formula; symmetry; system; method; remark; result
Al; Fm-3m; N migration by the interstitial mechanism, under 1 bar each of NH3 and H2, as if the solution stayed dilute and no compound formed; PBEsol + harmonic transition-state theory on rescaled r2SCAN geometries and vibrations; "the same calculation in r2SCAN missed its lab check on diffusivities; beyond the dilute limit, so only a formal value"; "log10 permeability in atoms/(m·s) at 100 °C 11.4; log10 permeability in atoms/(m·s) at 400 °C 17.2; log10 permeability in atoms/(m·s) at 800 °C 20.0"
Mo; Im-3m; Pᵢ migration, at 1 bar P2, assuming a dilute solution and no compound formation; RPBE + harmonic transition-state theory on rescaled r2SCAN geometries and vibrations; "not checked against measurements; the barrier differs much at the rougher settings that chose the path"; "log10 permeability in atoms/(m·s) at 100 °C -27.9; log10 permeability in atoms/(m·s) at 400 °C -7.9; log10 permeability in atoms/(m·s) at 800 °C 1.4"
Rh; Fm-3m; P migration by the interstitial mechanism, under 1 bar of P2, as if the solution stayed dilute and no compound formed; r2SCAN+rVV10 + harmonic transition-state theory on rescaled r2SCAN geometries and vibrations; "not checked against measurements; the small cell strains the saddle, raising its energy; beyond the dilute limit, so only a formal value"; log10 permeability in atoms/(m·s) at 100 °C -8.5
TiN; Fm-3m; Fᵢ migration, at 1 bar F₂, assuming a dilute solution and no compound formation; r2SCAN+rVV10 + harmonic transition-state theory on rescaled r2SCAN geometries and vibrations; not checked against measurements; "log10 permeability in atoms/(m·s) at 100 °C -29.4; log10 permeability in atoms/(m·s) at 400 °C -8.2; log10 permeability in atoms/(m·s) at 800 °C 1.7"